Calculated properties

| Compound | Space group | Case | Functional | Remark | Result |
|---|---|---|---|---|---|
| InGaZnO4 (amorphous, low density, 5.53 g/cm³) | - | O atom (bonded to 1 Ga and 3 Zn; 3.14 Å from the defect) at an O vacancy holding one H (charge -1; as H on metal; the missing O was bonded to 1 Ga and 3 Zn; nearest metals Zn at 2.0 Å, Ga at 2.2 Å, Zn at 2.5 Å, Zn at 2.5 Å and Zn at 2.7 Å) | HSE06 on r2SCAN geometries | such values missed their lab check; a learned potential made the glass; it may ionize in a larger cell; metals trap two of the electrons, and in HSE06 such forms are almost never as stable as charge +1 | quadrupole coupling C_Q of ¹⁷O 3.02 MHz |
| model 2 of the a-SiO2/a-InGaZnO4 interface with a nearby O vacancy and added N | - | a-InGaZnO4 side of interface 1, d = 2.3 Å | DFT (r2SCAN) | one site in one model; the defect moves or rebonds away from this site; an unsure charge correction; a lower structure may be missing; includes a wider rearrangement of the stack; not checked against measurements | passivation reaction energy (negative if exothermic) exchanging atoms with N2 molecules (Fermi level at mid-gap of amorphous InGaZnO4) 3.00 eV; passivation reaction energy (negative if exothermic) from NH3, releasing 3/2 H2 (Fermi level at mid-gap of amorphous InGaZnO4) 3.99 eV |
| the gas-phase dissociative ionization e⁻ + Pd(allyl)F → PdF + allyl⁺ + 2 e⁻ | - | - | r2SCAN-D4//ωB97X-D3(BJ) | not checked against measurements | thermochemical threshold energy at 0 K 11.31 eV |
| amorphous oxide of Ga and Zn in the atomic ratio 1:5 | - | O atom (bonded to 4 Zn; 3.62 Å from the defect) at an O vacancy holding two H (charge +2; as one H on metal and a hydroxyl; the missing O was bonded to 2 Ga and 1 Zn; nearest metals Ga at 1.4 Å, Zn at 1.9 Å, Ga at 2.3 Å, Zn at 3.6 Å and Zn at 3.6 Å) | DFT (r2SCAN) | such values missed their lab check; a learned potential made the glass; includes a lasting rearrangement of the glass | quadrupole coupling C_Q of ¹⁷O 1.72 MHz; field-gradient asymmetry η 0.80 |
| isolated Na adatom on an unsupported 1T-HfS2 monolayer | - | - | r2SCAN+rVV10 | depends on the cell's size; not checked against measurements | formation energy when neutral (from bcc Na) -1.32 eV |
| reaction Ti(N(CH3)2)3* → Ti(N(CH3)2)2* + N(CH3)2* on Si-terminated C49-TiSi2(021) (axes a < c < b) | - | - | harmonic transition-state theory on optB88-vdW//rev-vdW-DF2 | the same calculation in rev-vdW-DF2 missed its lab check on barriers | log10 of the forward rate constant in s⁻¹ (200 °C) 11.3; log10 of the forward rate constant in s⁻¹ (300 °C) 11.6; log10 of the forward rate constant in s⁻¹ (400 °C) 11.8; log10 of the backward rate constant in s⁻¹ (300 °C, per site at unit coverages) 6.3 |
| Hf(NH2)Cl3* → Hf(NH)Cl3* + H* on Hf/N-terminated HfN(100) | - | - | r2SCAN+rVV10//rev-vdW-DF2 | the same calculation in rev-vdW-DF2 missed its lab check; the program warned about an electronic state | activation barrier from the adsorbed reactant 1.40 eV |
| wurtzite GaN | P63mc | Cr on Ga's site, charge 0, spin 3/2, about C1 symmetry, nucleus: Ga with 4 N at 1.92 to 1.95 Å, 3.23 Å from the atom with the most spin | PBEsol on HSE06 geometries | - | quadrupole coupling eQVzz/h of ⁶⁹Ga 2.43 MHz; net spin on the atom (in its Voronoi cell) 0.019 electrons |
| wurtzite AlN | - | Ti at an interstitial site (Ti_i), chemical potentials referenced to the elemental phases | hybrid DFT (HSE06) | a lower state may be missing; a hybrid suits this metal reservoir poorly; not checked against measurements | formation energy with Fermi level at valence band top (charge 0) 8.36 eV |
| protonolysis reaction IrF6(g) + N2H4(g) → Ir(NH2NH)F5(g) + HF(g) | - | - | ωB97X-D3(BJ) | spin-contaminated | reaction entropy at 298 K and 1 bar 0.2 J/(mol K); zero-point contribution to the reaction enthalpy -9.9 kJ/mol |
| cyclo[C(CHCH3)CHCHCHCH]* → cyclo[C(CHCH2)CHCHCHCH]* + H* on Ir(111) | - | - | harmonic transition-state theory on r2SCAN+rVV10//rev-vdW-DF2 | the same calculation in rev-vdW-DF2 missed its lab check on barriers | log10 of the forward rate constant in s⁻¹ (200 °C) 6.8; log10 of the forward rate constant in s⁻¹ (300 °C) 7.9; log10 of the forward rate constant in s⁻¹ (400 °C) 8.6; log10 of the backward rate constant in s⁻¹ (300 °C, per site at unit coverages) 5.8; log10 of the reaction probability per collision from the gas (300 °C) 0.0 |
| splitting of adsorbed SiH2N(C(CH3)(NCH3))(CH3) into surface-bound SiH2 and N,N'-dimethylacetamidinate fragments on the (0001) face of ruthenium | - | Me-amd: N,N'-dimethylacetamidinate | rev-vdW-DF2 | - | N-Si distance in the transition state (breaking bond) 2.41 Å; magnitude of the transition state's imaginary frequency (rigid slab) 127 cm-1; net Bader charge on the adsorbate in the transition state 0.03 e; zero-point correction to the forward barrier -0.04 eV |